With DD-RSH-CAM, we obtain for Au on La's site in hexagonal La2O3 (P-3m1) a distance from the Au atom to its nearest neighbour, O (charge 0) of 1.96 Å, a displacement of the Au atom from the lattice site (charge 0) of 1.10 Å, a distance from the Au atom to its nearest neighbour, O (charge -2) of 2.01 Å, a displacement of the Au atom from the lattice site (charge -2) of 1.07 Å, a distance from the Au atom to its nearest neighbour, O (charge -4) of 3.01 Å and a displacement of the Au atom from the lattice site (charge -4) of 1.00 Å.

With r2SCAN, we obtain for Au_Be in bromellite (BeO) a distance from the Au atom to its nearest neighbour, O (charge +2) of 1.98 Å, a displacement of the Au atom from the lattice site (charge +2) of 0.27 Å, a distance from the Au atom to its nearest neighbour, O (charge -1) of 2.07 Å, a displacement of the Au atom from the lattice site (charge -1) of 0.11 Å, a distance from the Au atom to its nearest neighbour, Be (charge -3) of 2.20 Å and a displacement of the Au atom from the lattice site (charge -3) of 0.16 Å.

With HSE06, we obtain for Au_Ge in alpha-quartz GeO2 (P3121) a distance from the Au atom to its nearest neighbour, O (charge -3) of 1.99 Å and a displacement of the Au atom from the lattice site (charge -3) of 1.19 Å.

With HSE06, we obtain for Au on Y's site in rhombohedral YOF (R-3m) (remark: this charge state isn't settled) a distance from the Au atom to its nearest neighbour, O (charge -2) of 2.02 Å, a displacement of the Au atom from the lattice site (charge -2) of 0.89 Å, a distance from the Au atom to its nearest neighbour, O (charge -4) of 2.65 Å and a displacement of the Au atom from the lattice site (charge -4) of 1.09 Å.